Hf(OtBu)4 adsorbed on bare Mo(110), coverage 0.65 per nm², intact / vdW-DF2 / closest bonding distance of adsorbate Hf to surface Mo 2.88 Å